DFT results

At the MVS level, the (100) surface of Sn2HgS3 (I4/mmm) (5.9 Å film) shows a density of electronic states g(E) within roughly 0.2 eV on either side of the Fermi level of 0.313 states/eV per atom.

At the PBEsol level, HfPtPdCu (I-4m2) shows a lowest zone-centre optic mode frequency (negative when imaginary) of 126.1 1/cm.

According to HSE06, the (100) surface of HfNb2Si2 (P4/mbm) (10.2 Å film) (remark: doubtful: it includes the strain energy of another functional's geometry) has a surface energy σ of 2.9 J/m².

According to HSEsol, a (1 0 0)-oriented K5AuI4 surface (I4/mmm, tetragonal) (9.8 Å thick film) (remark: doubtful: it includes the strain energy of another functional's geometry) has a surface energy σ of 0.2 J/m².

At the PET-MAD-S 1.6 (machine-learned potential) level, the (100) surface of SrCaCr2O8 (I-4m2) (7.4 Å film) shows a surface energy σ of 0.3 J/m².

According to rev-vdW-DF2, a film with its surfaces parallel to the (100) planes of YPd2Au8 (roughly 7 angstroms thick, using the ordered phase's crystallographic axes, outermost gold atoms replaced by silver) (remark: doubtful) has a density of electronic states g(E) within roughly 0.2 eV on either side of the Fermi level of 0.420 states/eV per atom.

According to HISS, a (1 0 0)-oriented Mo5Ag surface (C2/m, monoclinic) (7.7 Å thick film) has a work function of 3.9 eV.

At the r²SCAN level, a (10-10)-oriented Mg3Y3Pt2Al surface (P-62m, hexagonal) (12.9 Å thick film) (remark: doubtful) shows a density of electronic states g(E) within roughly 0.2 eV on either side of the Fermi level of 0.715 states/eV per atom.